Simulation summary

crystal	case	theory	remark	harmonic wavenumber [cm-1]
(101) surface of α-cristobalite SiO2 with 4.9 Q³ silanols/nm²	band of the O-H stretch of weakly hydrogen-bonded OH bonded to Si (the lower in wavenumber of 2 such; one mode per cell) at the reacting site before the step O-H* + Hf(NEtMe)4 → O-Hf(NEtMe)3* + HNEtMe, in-plane cell area of 1.6 nm²	GGA-PBEsol	such values missed their lab check in r2SCAN+rVV10	3493